{"compound": "BaMoO3", "space_group": "#123", "method": "r²SCAN+U", "formation energy per atom [eV atom⁻¹]": -2.62, "experiment": "BaMoO3 (Pm-3m): formation enthalpy -1234 kJ/mol"}
{"compound": "Cu16Mg8Sn7MoTe32", "space_group": "I-42m", "method": "r²SCAN+rVV10", "remark": "with spin-orbit coupling", "energy relative to competing phases [meV atom⁻¹]": 56}
{"compound": "orthorhombic La2CoO4", "space_group": "Cmce", "method": "r²SCAN (on a learned potential's structures, which DFT didn't relax again where its forces were small, with any size correction from that potential's own relaxations)", "Em (Cu_i, lowest-barrier path) [eV]": 0.365}
{"compound": "NaGeN", "space_group": "#186", "method": "HSE06+D3", "net magnetic moment μ [Bohr magnetons per atom]": 0.00}
{"compound": "Cu2CdGeSeS3", "space_group": "#8", "system": "point defect C_i", "method": "the study of a defect (r²SCAN, against HSE06's band edges)", "ΔEf of the defect at midgap under optimal growth conditions for its formation [eV]": 3.94, "interstitial E_f at EF = Eg/2 (elemental chemical potential) [eV]": 3.94}
{"compound": "FeCo3B4", "space_group": "#6", "system": "isolated In solute atom", "method": "r2SCAN", "In solution enthalpy [eV]": 3.62, "dissolution energy of indium at saturation [eV]": 3.62, "misfit volume of In [Å^3]": 9.0}
{"compound": "Ca2NbO4Cl", "space_group": "#57", "method": "r2SCAN", "formation energy per atom [eV atom⁻¹]": -3.08}
{"compound": "MnMo3Sb4O4F36", "space_group": "#1", "method": "r²SCAN+U+rVV10", "shear modulus μ [GPa]": 10, "Young's modulus [GPa]": 26}